monoclinic HfO<sub>2</sub>(010) sandwiched between TiN(001) electrodes with an excess of 3.7 O atoms/nm², Hf atom (bonded to 5 O at 1.97 to 2.29 Å and 1 F at 2.10 Å; bonded to the added F; 3.0 Å into the monoclinic HfO2(010) from the electrode's outer plane) at interstitial F (2.6 Å into the monoclinic HfO2(010) from the electrode's outer plane) in a stack; r²SCAN ΔSCF (remark: atoms' shifts narrowly missed their lab check; one small model of the interface; includes a wider rearrangement of the stack; the oxide's binding energies are probably too high); Hf 4f core-level shift relative to the free HfF<sub>4</sub> molecule (solid BE from E<sub>F</sub>, molecular BE from E<sub>vac</sub>): -8.37 eV